* Ta3Ag2 in I4/mmm, (110) surface, 4.7 Å film: HSE06 work function 4.3 eV